trigonal W3TaS4Se4 (P3m1, No. 156), +1.6% biaxial strain in (0001), no Poisson relaxation / PBE+D3(BJ) / average nearest-neighbor distance: 2.487 Å / shortest S–neighbor distance in the first coordination shell: 2.431 Å / maximum first-shell bond length around sulfur: 2.453 Å